the gas-phase dissociative ionization e⁻ + MoCl5(NHMe) → MoCl4(NHMe)⁺ + Cl + 2 e⁻ by ωB97M-V//ωB97X-D3(BJ) (remark: not checked against measurements) -> thermochemical threshold at 0 K 9.92 eV
Si$_{0.5}$Ge$_{0.5}$(100)-(2×1), with one Cl on each dimer atom, etch step (*Ge)(*GeCl)(*Si)SiCl + Cl2(g) → (*Ge)(*GeCl)SiCl2 + *SiCl (Cl2 breaking the Si-Si back bond), 1.22 nm² cell by ωB97M-V//r2SCAN+rVV10 (remark: not checked against measurements; one random arrangement of the alloy) -> ΔE$_{ads}$ before reaction (negative if bound) -0.19 eV, energy change from the separated reactants to the product -1.97 eV
reaction Ru(CH2CHCHCH2)(PhEt)* → Ru(CH2CHCHCH)(PhEt)* + H* on Ru(0001) precovered with 10.1 H per nm², 1.59 nm² cell, PhEt: ethylbenzene by rev-vdW-DF2 (remark: the barrier may be far too high, as the path may not begin at the reactant's lowest pose; the search may have missed a lower arrangement of the layer) -> transition-state C–H bond length for the bond being broken 1.58 Å, ν‡ (magnitude of the imaginary frequency, fixed slab) 759 cm-1, net Bader charge on the adsorbate in the activated complex -0.41 e, ZPE correction to the forward barrier -0.19 eV
NiCl$_{2}$ surface with (10-14) orientation, ligand transfer Cl* + Si(CH3)3(NMe2) → NMe2* + SiCl(CH3)3, which hands NMe2 to a top Ni atom (originally bonded to 5 Cl), 1.44 nm² cell by rev-vdW-DF2//r2SCAN+rVV10 (remark: not checked against measurements) -> ΔE$_{ads}$ before reaction (negative if bound) -1.05 eV, energy change of reaction, separated reactants to products after desorption -0.14 eV
zinc-blende GaAs, vacancy–N defect pair (V$_\text{Ga}$–N$_\text{As}$), charge -3, atom: Ga with 1 N at 1.92 Å and 3 As at 2.51 to 2.53 Å, 1.9 Å from the defect by DFT-r2SCAN -> QTAIM atomic charge of Ga in the ground state 0.94 e, shift in the QTAIM atomic charge of Ga from its value in the defect-free crystal 0.27 e
monoclinic (P21/c) ZrO2 with Bi on 18.8% of the cation sites and compensating vacancies on 4.69% of the O sites, stress-free, one quasi-random Zr26Bi6O61 cell by DFT (LDA) (remark: not checked against measurements; a more distorted form of the stress-free polar phase is lower) -> energy relative to the polar o-phase (Pca2_1) 4.8 meV per formula unit
an NbOI2-type monolayer of NbOBr2, at +4% biaxial strain, relaxed from a polar start by PBEsol with spin-orbit coupling (remark: not checked against measurements) -> valence band maximum relative to the vacuum above (at X) -5.517 eV, E$_{CBM}$(Y) − E$_{vac}$ (top side) -4.513 eV
reaction GeH(NH$_{2}$)$_{3}$(g) → Ge(NH$_{2}$)$_{3}$(g) + H(g) by ωB97M-V//ωB97X-D3(BJ) (remark: not checked against measurements) -> bond dissociation energy at 0 K 3.42 eV
a single Ru adatom at an A step (with a square microfacet) of Ag(111) by transition-state theory on PBEsol with r2SCAN+rVV10's prefactor (remark: the same calculation in r2SCAN+rVV10 missed its lab check on barriers; the adatom is metastable, as it's lower once it enters or rearranges the surface; only a scale, as the barrier is under 3 kT) -> rate constant k(25 °C) per path for terrace hops 8.3e+10 s⁻¹, rate constant k(100 °C) per path for terrace hops 1.4e+11 s⁻¹, rate constant k(250 °C) per path for terrace hops 2.5e+11 s⁻¹, rate constant k(400 °C) per path for terrace hops 3.4e+11 s⁻¹
gas-phase dissociative ionization e⁻ + W(iPr)Cl5 → W(iPr)Cl4⁺ + Cl + 2 e⁻ by ωB97M-V//ωB97X-D3(BJ) (remark: not checked against measurements; a ground state's spin is unsure) -> thermochemical threshold at 0 K 9.91 eV
bare (110)-oriented molybdenum surface, ordered monolayer of the carboxylic acid C13H10O2 (R-COOH → RCOO* + ½ H2, R = biphenyl-4-yl), 3.58 molecules per nm², 1 per cell by BEEF-vdW on rev-vdW-DF2 geometries (remark: this kind of calculation missed its lab check; such changes were mostly too negative; a carboxylate has bent over, and binds through its carbon too) -> coating-induced work function change -0.64 eV
WBr₅* + SiI₃* -> WBr₄* + SiBrI₃* on Si-terminated tetragonal WSi₂ (112) by RPBE//rev-vdW-DF2 (remark: this method puts whole depositions too far uphill; the surface itself rearranges; an adsorbate has partly split) -> surface reaction energy ΔE, each adsorbate in its own cell -0.07 eV
O in an interstitial site at the commensurate RuAl(110)/3C-SiC(111) interface with Si termination on the SiC side, one solute atom per 1.64 nm², matched at 13:20 surface cells, rotated by 16.1°, SiC strained by 0.8% and -1.3% by DFT-r2SCAN (remark: not checked against measurements; an idealized interface, with no sites tried inside the SiC) -> energy to move a solute from an interstitial site in bulk RuAl to the RuAl fracture surface (negative if bound) -2.26 eV
low-density amorphous InGaZnO$_{4}$ (5.53 g/cm³), O atom (neighbours Ga at 1.86 Å (which has 4 O), Ga at 1.94 Å (4 O), In at 2.06 Å (5 O); 2.79 Å from the defect) at interstitial H (charge -1; as H on metal; nearest metals Ga at 1.6 Å, Zn at 1.7 Å, Ga at 3.1 Å, Ga at 3.1 Å and Ga at 3.1 Å) by HSE06 on r2SCAN geometries (remark: such values missed their lab check; a learned potential made the glass; usually not the lowest form at this charge) -> ¹⁷O quadrupole coupling constant (C_Q) 4.12 MHz, electric-field-gradient (EFG) asymmetry η 0.28
bare bixbyite-type In$_{2}$O$_{3}$(111), reaction In* + BBr3(g) → [1 B in In's place]* + InBr3(g) at a top In atom (originally bonded to 5 O), 1.78 nm² cell by RPBE//r2SCAN+rVV10 (remark: not checked against measurements) -> calculated reaction energy of the conversion reaction -1.24 eV
amorphous In-Ga oxide (In:Ga = 3:1), Ga atom (neighbours O at 1.91, 1.91, 1.92 and 1.93 Å; H at 1.68 Å; nearest metal Ga at 3.21 Å; 1.68 Å from the defect) at interstitial H (charge -1; as H on metal; nearest metals Ga at 1.7 Å, In at 1.7 Å, Ga at 2.6 Å, In at 2.9 Å and In at 3.4 Å) by DFT-r2SCAN (remark: such values missed their lab check; a learned potential made the glass; usually not the lowest form at this charge; includes a lasting rearrangement of the glass) -> ⁷¹Ga C_Q 15.5 MHz, electric-field-gradient (EFG) asymmetry η 0.18
α-quartz SiO$_{2}$, vanadium dopant on a Si site by DD-RSH-CAM (remark: this method missed its lab check on levels) -> emission bandwidth at 300 K for hole capture by a center of charge -1 0.98 eV
an adlayer of CHC on Si-terminated ZrSi2(021) (axes c < a < b), 0.92 nm² cell by optB88-vdW//rev-vdW-DF2 (remark: not checked against measurements; the surface itself rearranges; lies above a mixture of thinner and denser layers in rev-vdW-DF2) -> integral formation energy per adsorbate at 7.6 nm⁻², CH$_{4}$(g)/H$_{2}$(g) references 3.02 eV, integral formation energy per adsorbate at 8.7 nm⁻², CH$_{4}$(g)/H$_{2}$(g) references 3.12 eV, integral formation energy per adsorbate at 10.9 nm⁻², CH$_{4}$(g)/H$_{2}$(g) references 3.29 eV
the reaction CH2* → CH* + H* on Si-terminated Mo3Si(110) by harmonic transition-state theory on optB88-vdW//rev-vdW-DF2 (remark: the same calculation in rev-vdW-DF2 missed its lab check on barriers) -> lg(k$_{fwd}$/s⁻¹) at 200 °C 8.5, lg(k$_{fwd}$/s⁻¹) at 300 °C 9.3, lg(k$_{fwd}$/s⁻¹) at 400 °C 9.9, log10 k$_{b}$ (s⁻¹ per site, unit coverages) at 300 °C 12.1
wurtzite AlN alloyed with Ca and V at 33.3% and 16.7% of the cation sites, respectively, stress-free, one quasi-random Al24Ca16V8N48 cell by r2SCAN+rVV10 -> stiffened longitudinal acoustic velocity along c 7.78 km/s
gas-phase reaction SiMe3(NHtBu) → SiMe3 + NHtBu by a collision-limit estimate on CCSD(T)//PBE0-D3(BJ) (remark: not checked against measurements) -> upper-bound log10 k(p→∞) at 200 °C, with k in s⁻¹ -27.1, upper-bound log10 k(p→∞) at 300 °C, with k in s⁻¹ -18.9, upper-bound log10 k(p→∞) at 400 °C, with k in s⁻¹ -13.1
CH$_{3}$CNCH$_{3}$ on Al/Ni-terminated NiAl(110) by RPBE//rev-vdW-DF2 (remark: the same calculation in rev-vdW-DF2 missed its lab check) -> formation energy w.r.t. CH$_{4}$(g) + NH$_{3}$(g) + H$_{2}$(g) 4.11 eV
o-HfO$_{2}$ in Pca2$_{1}$, Cu interstitial by DD-RSH-CAM (remark: a lower state may be missing; the carriers may be the host's own; less sure for a partly filled d or f shell; this method missed its lab check) -> (2+/+) level relative to the valence band maximum 3.46 eV, (2+/+) level's depth below the conduction band minimum 3.65 eV, (+/-) level relative to the valence band maximum 5.57 eV, (+/-) level's depth below the conduction band minimum 1.53 eV
SiFI₂* → SiI₂* + F* step on the Si-terminated PtSi(011) slab (axes b < a < c) by r2SCAN+rVV10//rev-vdW-DF2 (remark: the same calculation in rev-vdW-DF2 missed its lab check) -> activation energy (E$_{a}$) relative to the adsorbed reactant state 0.72 eV